HSE predicts that Cs2ThTe3 [C2/m] has a ΔEf of -1.4 eV atom⁻¹.